First-principles data

compound & symmetry & functional & mean atomic volume [Å³/atom] \\
\hline
Co3AlNi2 & P3m1 & r2SCAN+rVV10 & 11.0 \\
niobium trialuminide & P4/mmm & HSE06 & 16.6 \\